Calculated properties

Compound & Space group & Theory & Remark & Lattice constant c [Å] \\
\hline
Ir2PtSi2 & P-3m1 & PBEsol & doubtful & 5.198 \\